| crystal | space group | functional | result |
|---|---|---|---|
| CsGaTe2 | C2/c | r²SCAN+rVV10 | net magnetization 0.00 μ_B/atom |
| Ti<sub>5</sub>Si<sub>2</sub>Sb<sub>2</sub> | No. 64 | r2SCAN | net magnetization 0.00 μ_B/atom |
| calcium magnesium tungstate | No. 146 | HSE06 | net magnetization 0.00 μ_B/atom |
| Sr<sub>4</sub>TcO<sub>6</sub> (strontium technetium oxide) | No. 167 | r2SCAN | ρ<sub>calc</sub> 5.49 g/cm³; energy relative to the most stable decomposition products 25 meV atom⁻¹; energy of cohesion 5.50 eV/atom |